{"formula": "tetragonal Ca₂Pd₃ intermetallic", "sg": "P4/mbm, no. 127", "case": "(100)-oriented surface, 7.0 Å film", "xc": "r2SCAN meta-GGA", "mean distance to the nearest neighbour [Å]": 2.724, "distance between the film's outermost nuclei [Å]": 5.667, "shortest distance between two atoms [Å]": 2.620}
{"formula": "hexagonal Ta₂PdAl₃ intermetallic", "sg": "P6₃/mmc, no. 194", "case": "neutral missing aluminum atom, 36-atom cell, from the pure elements", "xc": "MACE-MPA-0 (machine-learned potential)", "formation energy [eV]": 1.75}
{"formula": "trigonal potassium manganese vanadium fluoride (KMnVF₆)", "sg": "P312, no. 149", "case": "(11-20)-oriented surface, 10.9 Å film", "xc": "DFT (PBEsol)", "electron affinity [eV]": 4.23}
{"formula": "rhombohedral hafnium titanium nickel silicide (HfTiNi₂Si₂)", "sg": "R3m, no. 160", "xc": "DFT (PBEsol)", "volume [Å³ per atom]": 14.8}
{"formula": "monoclinic Ti₁₀B₅CSi₄", "sg": "Pm, no. 6", "xc": "r2SCAN meta-GGA", "density of states within about 0.4 eV of the Fermi level [states/eV per atom]": 0.438, "energy of mixing from Ti5C3Si2 and Ti5B3Si2 in the R-3m structure [meV/atom]": -4.107}
{"formula": "(010) monoclinic CoPTe surface", "sg": "P2₁/c, no. 14", "case": "8.7 Å film", "xc": "PET-OMat-S (machine-learned potential)", "surface energy [J/m²]": 0.83}
{"formula": "Ca5Mg3C16", "sg": "Fmmm", "xc": "r²SCAN0", "calculated band gap [eV]": 4.21}
{"formula": "orthorhombic Nb₅Si₂P", "sg": "Fmmm, no. 69", "case": "substitutional zinc on the silicon site, 1 in 8", "xc": "PET-MAD-S 1.6 (machine-learned potential)", "substitution energy [eV]": 1.25}
{"formula": "orthorhombic copper mercury indium sulfide (CuHg₂InS₄)", "sg": "Pmn2₁, no. 31", "xc": "HSE06 hybrid DFT", "calculated widest gap near the Fermi level [eV]": 0.756, "calculated gap between filled and empty levels [eV]": 0.756}
{"formula": "hexagonal Zr₁₀In₃Bi₃ intermetallic", "sg": "P-62m, no. 189", "case": "neutral missing zirconium atom (8-fold site), 32-atom cell, from the pure elements", "xc": "r2SCAN meta-GGA", "formation energy [eV]": 1.66}
{"formula": "monoclinic WAl₅ intermetallic", "sg": "C2/c, no. 15", "case": "substitutional hafnium on the tungsten site, 1 in 6", "xc": "SG4", "remark": "doubtful: it includes the strain energy of another functional's geometry", "substitution energy [eV]": -0.35}
{"formula": "Zr3Ta2AlC2", "sg": "P3m1", "xc": "HSE06 hybrid DFT", "density of states within about 0.4 eV of the Fermi level [states/eV per atom]": 0.491}
{"formula": "Sc4AgCu2Ga", "sg": "R-3m", "case": "(10-10) surface, 5.4 Å film", "xc": "DFT (PBEsol)", "surface energy [J/m²]": 1.51}
{"formula": "orthorhombic In₇Sn₅ intermetallic", "sg": "Pmm2, no. 25", "case": "substitutional aluminum on the tin site (next to 6 In and 6 Sn), 10% Al", "xc": "HSE06 hybrid DFT", "remark": "doubtful", "density of states within about 0.4 eV of the Fermi level [states/eV per atom]": 0.378}
{"formula": "orthorhombic Fe₄Co₃NiPt₄ intermetallic", "sg": "Imm2, no. 44", "xc": "EAM (force field)", "volume [Å³ per atom]": 11.8}
{"formula": "monoclinic strontium zirconium oxide (Sr₂Zr₃O₈)", "sg": "C2/m, no. 12", "xc": "HSE06 hybrid DFT", "shear modulus (Hill average) [GPa]": 50.36, "Young's modulus (Hill average) [GPa]": 131.9, "Poisson's ratio (Hill average)": 0.310, "longitudinal speed of sound in a polycrystal [km/s]": 6.162, "transverse speed of sound in a polycrystal [km/s]": 3.236, "elastic Debye temperature [K]": 433.8}
{"formula": "monoclinic titanium palladium antimonide (Ti₅PdSb₂)", "sg": "C2/c, no. 15", "case": "substitutional hafnium on the titanium site (6-fold site), 1 in 20", "xc": "r2SCAN meta-GGA", "density of states within about 0.4 eV of the Fermi level [states/eV per atom]": 1.111}
{"formula": "tetragonal Ba₂LaRuS₂O₄", "sg": "I4/mmm, no. 139", "xc": "r2SCAN meta-GGA", "remark": "not the ground state", "calculated band gap [eV]": 0.47}
{"formula": "triclinic diniobium pentoxide (Nb₂O₅)", "sg": "P-1, no. 2", "case": "substitutional aluminum on the niobium site, 1 in 8", "xc": "r²SCAN+D3(BJ)", "net spin moment of the cell [μB]": 2, "largest spin moment on one atom [μB]": 1.105}
{"formula": "monoclinic lead tin sulfide (Pb₅SnS₆)", "sg": "C2/m, no. 12", "case": "(010)-oriented surface, 12.5 Å film", "xc": "vdW-DF3-opt1", "remark": "doubtful: it includes the strain energy of another functional's geometry", "surface energy [J/m²]": 0.51}
{"formula": "orthorhombic Au₂Ag intermetallic", "sg": "Fddd, no. 70", "case": "substitutional indium on the silver site, 1 in 8", "xc": "r²SCAN+rVV10", "density of states within about 0.4 eV of the Fermi level [states/eV per atom]": 0.266}
{"formula": "orthorhombic magnesium vanadium oxide (MgVO₃)", "sg": "Cmcm, no. 63", "case": "substitutional titanium on the vanadium site, 1 in 6", "xc": "PBEsol+DMFT", "largest lasting moment of a d shell in the paramagnet [μB]": 1.013, "largest instantaneous moment of a d shell [μB]": 1.588}
{"formula": "tetragonal samarium rhodium silicide (SmRhSi₃)", "sg": "I4mm, no. 107", "xc": "HSE06 hybrid DFT", "remark": "doubtful: the cell isn't fully relaxed", "density of states within about 0.4 eV of the Fermi level [states/eV per atom]": 0.271, "spin polarisation near the Fermi level [%]": -1.83}
{"formula": "Al2Ge2O7", "sg": "P21/m", "xc": "HSE06 hybrid DFT", "calculated widest gap near the Fermi level [eV]": 5.000, "calculated gap between filled and empty levels [eV]": 5.000}